Simulation summary

r2SCAN+U predicts that barium manganese molybdenum oxide (BaMnMoO₆) in P312, no. 149 has a Curie temp. of 2.7 K, a T_MFA of 3.8 K, a Curie–Weiss temperature of 3.8 K, a bandwidth of spin-wave excitations of 1.0 meV, a magnon stiffness constant D of 2.7 meV Å² and an exchange stiffness constant A_ex of 0.02 pJ/m. r2SCAN+rVV10 gives C₂H₉GeNO in Pnma, no. 62 a V_zz at the N nucleus of -14.1 ×10²¹ V/m², an EFG asymmetry parameter η at the N site of 0.71, a N NQCC (absolute value) of 6.99 MHz, a highest N NQR frequency of 6.49 MHz, a V_zz at the Ge nucleus of 19.4 ×10²¹ V/m² and an EFG asymmetry parameter η at the Ge site of 0.06.